Simulation summary

r2SCAN+rVV10 gives the reaction BuSH → SBu* + H* (by S-H scission, opening one of the surface's Si-O bonds; BuSH = butanethiol) on α-cristobalite SiO2(101) with 4.9 OCH3 per nm² (1.63 nm² cell) (remark: this method missed its lab check on barriers) a ΔE‡ (from the adsorbed state) of 1.92 eV and a transition-state energy relative to the separated reactants of 1.42 eV.